DFT results

r²SCAN+U predicts that the (010) surface of SrCaMn2O6 [Pmc21] (ending in 2 O over O) has a filled surface states above valence top of 0.12 eV and a tensile surface stress averaged over directions of 0.1 N/m.
r²SCAN+rVV10 with HSE06 band edges predicts that a substitutional O impurity at the Se site in TeSe₅ [C2] (Wyckoff site 4c, atomic coordinates 0.11, 0.62, 0.82) has a zero phonon line (electron capture at charge -1) of 0.74 eV, a relaxation energy (electron capture at charge -1) of 0.22 eV, a mean phonon energy (electron capture at charge -1) of 14 meV, a lower bound on the Huang Rhys factor (electron capture at charge -1) of 15.9, a classical barrier to nonradiative capture (electron capture at charge -1) of 0.30 eV and an emission peak if radiative (electron capture at charge -1) of 0.52 eV.
PBE0 gives a substitutional Nb impurity at the Zr site next to a substitutional Mg impurity at the Zr site in monoclinic zirconium dioxide (remark: the host may rearrange around Mg_Zr–Nb_Zr(+1)) a transition level above valence band (+1/-1) of 1.53 eV.
r²SCAN gives a (011̄2) slab of hafnium zirconium nitride Hf₂ZrN₂ [R3̄m] (Hf-terminated, with N beneath) a surface energy of 2.4 J/m2.
r²SCAN gives a (011̄2) slab of barium hexafluorogermanate (BaGeF₆) [R3̄m] (F-terminated, with 2 F beneath) an outer atoms move out from slab middle (F) of -0.03 Å.
r²SCAN predicts that the (11-20) surface of ZrCo3B2 [R-3m] (ending in Zr3Co3 over B) has a work function of 4.8 eV.
HSE predicts that a substitutional La impurity at the Hf site next to a substitutional Al impurity at the Zr site in HZO (HfZrO₄) [Pc] (alloy with ordered site occupancy) (remark: the host may rearrange around Al_Zr–La_Hf(+2); the host may rearrange around Al_Zr(+1); the host may rearrange around La_Hf(+2)) has a binding energy (positive if they attract) (Fermi level at the host's own trapped hole's level) of 1.28 eV.
r²SCAN+rVV10 with HSE06 band edges gives Ba vacancy in BaLaAgSe2S [Cmcm] a transition level above valence band (-1/-2) of 0.55 eV and a transition level below conduction band (-1/-2) of 1.76 eV.
r²SCAN+U gives a random alloy of Ni0.938Cr0.062O [Fm-3m] a mean nearest neighbour distances (Ni–O) of 2.10 Å and a mean nearest neighbour distances (Cr–O) of 2.12 Å.
HSE gives Mn on Sc's site in YScO3 [Pnma] a transition level above valence band (+1/0) of 2.23 eV, a transition level below conduction band (+1/0) of 4.10 eV, a transition level above valence band (0/-1) of 3.08 eV and a transition level below conduction band (0/-1) of 3.25 eV.
r²SCAN gives a (201̄) slab of iron vanadium selenide Fe₂VSe₄ [C2/m] (Se-terminated, with Se and Fe beneath) a work function of 5.1 eV.
r²SCAN gives the (01-12) surface of Ba3CaRuO6 [R-3c] (ending in half a plane of BaCa over O, from the bulk band edges) an electron affinity of 1.9 eV.
r²SCAN gives a (12̄1) slab of Rb₄CuSi₂O₇ [P1̄] (terminated by O (out of SiO), with Si (out of SiO) and RbO beneath) an outer atoms move out from slab middle (O) of -0.30 Å.
r²SCAN+rVV10 gives the random-alloy phase of As₀.₄₆₇Sb₁.₅₃₃Te₃ [R3̄m] a mean nearest neighbour distances (As–Te) of 2.98 Å and a mean nearest neighbour distances (Sb–Te) of 3.07 Å.
HSE predicts that Fe hopping between interstitial positions in aluminum arsenide (AlAs) (neutral, unpaired electrons: 2) has a migration barrier (in all three dimensions) of 0.65 eV.
r²SCAN with HSE06 band edges gives Zr on Sc's site in Y2ScInS6 [R3] (in the growth that favours it most) a formation energy with Fermi level in mid gap of -0.47 eV.